First-principles data

Within HSE12s, InZrSc2 (P4/mmm, tetragonal) is found to have a density of states within about 0.2 eV of the Fermi level of 0.737 states/eV per atom, a mean Fermi velocity of 3.934 10⁵ m/s, a shear modulus (Hill average) of 45.93 GPa, a Young's modulus (Hill average) of 114.7 GPa, an elastic constant C11 of 140.5 GPa and an elastic constant C12 of 24.53 GPa.
Al2Hf5N3 (R-3m, rhombohedral) (uniaxially strained by -0.5% along [11-20]) was studied in PBEsol, where its density of states within about 0.2 eV of the Fermi level equals 0.341 states/eV per atom, its energy relative to the unstrained cell equals 0.365 meV/atom and its uniaxial stress, positive in tension equals -1.539 GPa.
Mo3Ti4 (Cm, monoclinic) (biaxial ε∥ = -1%, (010) plane) was studied in PBEsol, where its density of states within about 0.2 eV of the Fermi level equals 1.171 states/eV per atom, its energy relative to the unstrained cell equals 2.755 meV/atom and its mean in-plane stress, positive in tension equals -2.905 GPa.
CuCoTi2 (P4/mmm, tetragonal) was studied in PBEsol+SOC, where its density of states within about 0.2 eV of the Fermi level equals 1.373 states/eV per atom, its largest spin moment on one atom equals 0.698 μB and its largest orbital moment on one atom, in size equals 0.033 μB.
TaPd (P4/nmm) (+1.5% biaxial strain in the (001) plane) was studied in LDA+SOC, where its density of states within about 0.2 eV of the Fermi level equals 0.622 states/eV per atom and its mean Fermi velocity equals 4.068 10⁵ m/s.
Ti2VSi2C5 (P3m1, trigonal) (biaxial ε∥ = +1.5%, (11-20) plane) was studied in HSE06 (remark: doubtful: the cells may be in different spin or electronic states, so their differences needn't come from the stated change), where its density of states within about 0.2 eV of the Fermi level equals 0.090 states/eV per atom, its spin polarisation near the Fermi level equals 97.32 %, its largest spin moment on one atom equals 0.899 μB, its energy relative to the unstrained cell equals -2.868 meV/atom and its mean in-plane stress, positive in tension equals 4.197 GPa.
Within r²SCAN, InCo7 (Fm-3m, cubic) (remark: doubtful) is found to have a density of states within about 0.2 eV of the Fermi level of 0.836 states/eV per atom.
Pd3PtGe2 (P-6m2, hexagonal) was studied in PBEsol+SOC, where its density of states within about 0.2 eV of the Fermi level equals 0.501 states/eV per atom.